{"compound": "trigonal AlInN₂", "space_group": "P3m1", "system": "substitutional silicon impurity at the nitrogen site (next to 3 Al and 1 In), under +1.6% of biaxial strain in the (0001) plane (on the ordered crystal's own axes), 12.5% Si", "method": "PBEsol", "theoretical HOMO-LUMO energy gap ΔE_HL [eV]": 0.000}
{"compound": "hexagonal Cd₃Se₂Te", "space_group": "P6₃mc", "system": "substitutional silver impurity at the cadmium site (next to 4 Se), 1 in 18", "method": "r2SCAN", "lattice constant a [Å]": 4.414, "lattice parameter c [Å]": 21.88, "average of the 4 shortest interatomic distances from the doping site [Å]": 2.659, "ΔV/V (per-atom volumes) [%]": -0.668}